Computed values

[HSE06@PBE] ordered Zn₀.₅Hg₀.₅Br₂, atomically thin sheet, under an in-plane biaxial strain of +2.4%: theoretical band gap = 3.23 eV
[r2SCAN+D3(BJ)] hexagonal Ca₃Ag₃PBi₂ (P6̄): theoretical band gap = 0.00 eV